SiO2-on-Si3N4 structure, N atom (bonded to 3 Si at 1.67 to 1.75 Å; bonded to the added Si; 6.4 Å into the amorphous Si3N4 from the other interface) at interstitial Si (charge +2; 6.8 Å into the amorphous Si3N4 from the interface) in a stack by PBEsol ΔSCF on HSE06 geometries (remark: atoms' shifts narrowly missed their lab check; one small model of the interface; includes a wider rearrangement of the stack; a bond of the stack has broken; not converged with the cell's size) → change in the same atom's N 1s binding energy on introducing the defect 0.58 eV, initial-state contribution to the N 1s core-level shift relative to the same atom without the defect 0.93 eV
reaction Mo(acac)3(g) + 3/2 CH3CH(CH3)OH(g) → Mo(s) + 3/2 CH3C(CH3)O(g) + 6 C2H4(g) + 3 CO2(g), acac: acetylacetonate by rev-vdW-DF2 (remark: this method missed its lab check, putting depositions too far uphill) → E_elec(products) − E_elec(reactants) 5.63 eV, reaction free energy ΔG(T = 200 °C, p_i = 1 bar for each gas) -1.02 eV, reaction free energy ΔG(T = 300 °C, p_i = 1 bar for each gas) -2.27 eV, reaction free energy ΔG(T = 400 °C, p_i = 1 bar for each gas) -3.51 eV